Calculated properties

According to DFT (PBEsol), Zr substituting for Cu at the (101)[010] symmetric tilt grain boundary in θ-CuAl2 (one solute atom per 0.92 nm²) (remark: not checked against measurements; a lower structure of the clean boundary exists; a lower, rearranged form isn't counted; may depend strongly on the coverage) has a minimum segregation energy over all sites, relative to a substitutional site in bulk CuAl₂ (negative if bound) of -0.99 eV.